Calculated properties

We ran DD-r2SCAN on O-site Te (Te_O) in m-ZrO2 (O site surrounded by 4 Zr atoms averaging 2.21 Å away, m_tot(q = +4) = 0 μB, m_tot(q = +3) = 1 μB) (remark: it has rearranged away from the named sites; one charge is never the lowest (negative U); an unsure charge correction; from an extrapolated curve; such barriers missed their lab check, and real ones can be far lower) and found that its classical barrier for electron capture at charge state +4 (configuration-coordinate diagram) is 0.61 eV.

We ran r²SCAN on Si-site P adjacent to a H interstitial (P_Si–H_i) in β-Si3N4 (μ_tot(q = +2) = 0 μB, μ_tot(q = +1) = 1 μB, q = +1 in a metastable atomic configuration) (remark: one charge is never the lowest (negative U); the pair isn't bound at some charges; such barriers missed their lab check, and real ones can be far lower) and found that its classical barrier for hole capture at charge state +1 (configuration-coordinate diagram) is 0.37 eV.